According to HSE06 on r2SCAN geometries, an O atom (bonded to 3 In and 1 Zn; 2.95 Å from the defect) at an O vacancy holding one H (charge +1; as H on metal; the missing O was bonded to 1 In and 2 Ga; nearest metals Ga at 1.6 Å, In at 2.5 Å, Ga at 2.8 Å, Ga at 2.8 Å and In at 3.2 Å) in a-InGaZnO (In:Ga:Zn = 2:3:1) (remark: such values missed their lab check; a learned potential made the glass; includes a lasting rearrangement of the glass) has a quadrupole coupling C_Q of ¹⁷O of 2.77 MHz.
According to r2SCAN+rVV10, an unsupported (010) nanosheet comprising 4 cationic layers of orthorhombic Pca21-Hf0.5Zr0.5O2 (polar axis c, Hf and Zr in alternate planes, bare) (remark: not checked against measurements; it may have no barrier to the lower form; only metastable) has a surface energy (mean of both faces) of 2.18 J/m2, an energy relative to the bulk monoclinic (P21/c) phase of 943.2 meV per cation, an energy above the lowest structure found for this film of 140 meV per cation and a magnitude of the difference between its faces' vacuum levels of 0.00 eV.
According to DFT (r2SCAN), Ni on Ga's site at the Ga core of the 30° Shockley partial in GaP (F-43m) (Burgers vector 1/6⟨112⟩, line along ⟨110⟩, glide plane (111), core structure: glide set, with its core atoms paired along the line, one defect per 15.4 Å of line) (remark: not checked against measurements) has a transition level above the bulk valence band (+2/0, at the core) of 0.45 eV, a transition level above the bulk valence band (0/-1, at the core) of 1.32 eV, a transition level above the bulk valence band (0/-1, in the bulk) of 0.47 eV and a transition level above the bulk valence band (-1/-2, in the bulk) of 1.31 eV.
According to HSE06-D3(BJ)//r2SCAN+rVV10, the reaction N-SiCl3* + NH2 → N-SiCl2(NH2)* + Cl (ligand's substitution by a radical; following N-H* + SiCl4 → N-SiCl3* + HCl; the grafted Si is bonded to one NH of the surface) on (0001) surface of β-Si3N4 covered by 6.0 NH2 and 6.0 NH per nm² (1.50 nm² cell) (remark: not checked against measurements) has a reaction energy (from the separated reactants to the separated products) of 0.08 eV and a reaction energy (from the separated reactants to the separated products, at the best site found) of 0.02 eV.
At the r2SCAN-D4//ωB97X-D3(BJ) level, the reactant complex of the gas-phase reaction MoH2Cp2 + Si(OCH3)(OSiH3)3 → MoH2(CH3O)Cp + Si(OSiH3)3(cyclo[CHCHCHCHCH]) (singlet; second reactant: a molecular model of a methoxy group; surface modeled: silica) (remark: not checked against measurements) shows an enthalpy at 298 K relative to the separated reactants of -26.0 kJ/mol.
At the r2SCAN ΔSCF on r2SCAN+rVV10 geometries level, a Cl atom (in Cl3Ge; bonded to Ge, and to Hf of the surface; one of 2 alike) of reacted GeCl4 (split into Cl3Ge (on Hf and O) and Cl (on Hf)) on bare monoclinic HfO2(-111) (coverage 0.76 per nm²) (remark: its lab check passed, but had no case like this; other products may be lower) shows a core-level Cl 2p3/2 binding energy (from the vacuum level of the adsorbate-free surface, calibrated to one measured line) of 205.56 eV.
According to hybrid DFT (HSE06), the Al_Si–F_i center in low quartz (SiO2) (net spin 1 μB at charge -1 and 0 μB at charge -2) (remark: it has rearranged away from the named sites; the pair isn't bound at some charges; such values missed their lab check) has an emission width at 0 K (electron capture at charge -1) of 0.86 eV and an emission width at 0 K (hole capture at charge -2) of 0.60 eV.
At the hybrid DFT (HSE06) level, N_O defect near the interface between amorphous Al2O3 and the amorphous InGaZn4O7 beneath it (0.0 Å into the amorphous Al2O3 from interface 1, at a site bonded to 2 Al + 2 Zn, Fermi level at the VBM of amorphous InGaZn4O7, against N2 molecules and O2 molecules) (remark: one site in one model; a lower electronic state wasn't relaxed; includes a wider rearrangement of the stack; not checked against measurements) shows a formation energy (charge +3) of 1.01 eV.
According to HSE06 on r2SCAN geometries, La_i at the core of the undissociated 60° dislocation in Si (Fd-3m) (Burgers vector 1/2⟨110⟩, line along ⟨110⟩, glide plane (111), core structure: glide set, with a 5/7 ring and its core atoms paired along the line, one defect per 15.4 Å of line) (remark: the same calculation in r2SCAN missed its lab check) has a binding energy to the dislocation (positive if they attract, Fermi level 0.23 eV above the valence band) of 4.34 eV and a binding energy to the dislocation (positive if they attract, Fermi level 0.73 eV above the valence band) of 4.11 eV.
According to r2SCAN on r2SCAN+rVV10 geometries, a surface Ge atom (bonded to Si and Ge, and to F and N of the adsorbate; 0.4 Å below the adsorbate-free surface's top heavy atom) beside reacted NF3 (split into FN (on Ge and Si), F (on Si) and F (on Ge)) on Si0.5Ge0.5(100)-p(2×2) (clean, asymmetric-dimer model) (coverage 0.82 per nm²) (remark: one random arrangement of the alloy; other products may be lower) has a Bader charge of Ge (ground state) of 1.05 e and a Bader charge of Ge (with the core hole, counting its charge) of 0.88 e.
At the LC-ωPBE-D3(BJ)/SMD//B3LYP-D4 level, N(CH3)4⁺-assisted Si–N cleavage by aqueous OH⁻ in the Si(CH3)2(NH2)-NHSiH3 model of SiCN (3 further explicit waters, etchant at 1 mol/L, its parts already together, associative path) (remark: this method missed its lab check; the change with temperature is unreliable; ωB97M-V's Si-N barriers are far below those from measured etch rates) shows a log10 of the Eyring rate per bond in s⁻¹ (80 °C, 1 mol/L of preassociated etchant) of -1.4.
At the hybrid DFT (HSE06) level, the Y_Al–O_i center in α-Al2O3 (charge -1, spin 1/2, about C1 symmetry, nucleus: O with 3 Al at 1.84 to 2.00 Å and 1 O at 1.86 Å, with the most spin) (remark: this charge is never the stable one) shows an isotropic ¹⁷O hyperfine coupling a of -63.4 MHz, an axial ¹⁷O hyperfine coupling b (A∥ = a + 2b) of -90.5 MHz, a quadrupole coupling eQVzz/h of ¹⁷O of -6.18 MHz, a field-gradient asymmetry η of 0.62, a net spin on the atom (in its Voronoi cell) of 0.513 electrons and a net s spin on the atom (in its PAW sphere) of 0.011 electrons.